First-principles data

When the Ruddlesden-Popper phase Ca3Sn2O7 (Cmc21, zero stress, ideal RP cell axes, a ≤ b) is calculated with DFT-LDA (remark: not checked against measurements), the mean polar displacement of Sn along a is 0.025 Å, the mean polar displacement of Sn along b is 0.025 Å, the mean polar displacement of Sn along c is 0.000 Å and the ionic polarization from formal charges is 12.8 μC/cm².